DFT results

an independent-particle absorption spectrum (r2SCAN+rVV10, shifted to G0W0's gap) predicts that chalcopyrite MgSnAs2 (gap: G0W0, wavelength: 589, thickness: 500) has a refractive index at 589 nm of 3.58 and a birefringence value (Δn) at λ = 589 nm of 0.067.